First-principles data

We ran rev-vdW-DF2 on tellurium-site phosphorus in MoSeTe in P63mc (1 of 8 replaced) and found that its substitution energy is 0.44 eV.

We ran PET-OMAD-S (machine-learned potential) on silicon-site gallium (site 2 of 2) in ordered Ge0.875Si0.125 in P3m1 (1 of 6 replaced) and found that its substitution energy is 0.00 eV.

We ran LAK on palladium-site gallium in AuPd in P4/nmm (1 of 16 replaced) (remark: doubtful: it includes the strain energy of another functional's geometry) and found that its substitution energy is -1.44 eV.

We ran PBE on Mo substituting for Ta in HfTaV4 in F-43m (1 in 4) and found that its substitution energy is 0.01 eV.

We ran TPSS on silicon-site boron (site 3 of 9) in ordered Ge0.1Si0.9 in Cm (1 of 27 replaced) (remark: doubtful: it includes the strain energy of another functional's geometry) and found that its substitution energy is 0.72 eV.

We ran PBE on germanium-site arsenic (site 8 of 8) in ordered Sn0.0625Si0.4375Ge0.5 in P1 (1 of 16 replaced) (remark: doubtful) and found that its substitution energy is 0.48 eV.

We ran PET-OMAD-S (machine-learned potential) on Ge substituting for In in InSb in P3m1 (1 in 18) and found that its substitution energy is 0.56 eV.

We ran rev-vdW-DF2 on selenium-site antimony (site 2 of 4) in 4Hc-tantalum diselenide (1 of 24 replaced) (remark: doubtful: it includes the strain energy of another functional's geometry) and found that its substitution energy is 2.23 eV.

When Br substituting for Te (site 1 of 2) in ε-GaTe in P-6m2 (1 in 16) is calculated with LDA (remark: doubtful: it includes the strain energy of another functional's geometry), the substitution energy is 0.06 eV.

When oxygen-site chlorine (site 2 of 3) in ordered Mg0.75Cd0.25O in P4/mmm (biaxial ε_∥ = -1% on (001), doping level 1/16) is calculated with PBE, the substitution energy is 4.22 eV.

We ran PW91 on aluminum-site gallium in ordered In0.5Al0.5P in P-4m2 (1 of 8 replaced) (remark: doubtful: it includes the strain energy of another functional's geometry) and found that its substitution energy is 0.57 eV.

We ran PBEsol on In substituting for Si in SnSiC2 in R3m (1 in 7) (remark: doubtful: it includes the strain energy of another functional's geometry) and found that its substitution energy is 2.39 eV.

When a substitutional cobalt atom in Au (gold) (1 of 27 replaced) is calculated with vdW-DF (remark: doubtful: it includes the strain energy of another functional's geometry), the substitution energy is 0.94 eV.

When tin-site indium (site 1 of 2) in LiSbSn2O6 in R3 (1 of 6 replaced) is calculated with PBE, the substitution energy is 0.16 eV.

When Hg substituting for Cd in zinc-blende CdTe in F-43m (1 in 16) is calculated with rev-vdW-DF2 (remark: doubtful: it includes the strain energy of another functional's geometry), the substitution energy is 0.64 eV.

When titanium-site tin in MAX-phase AlTi2N (1 of 16 replaced) is calculated with PBEsol, the substitution energy is 4.17 eV.